First-principles data

PdBaO₃ (P6₃/mmc, #194)
functional: GGA-PBEsol
harmonic average of the effective mass of holes over crystal directions: 2.911 m₀
energy relative to the P63mc phase: 15.27 meV atom⁻¹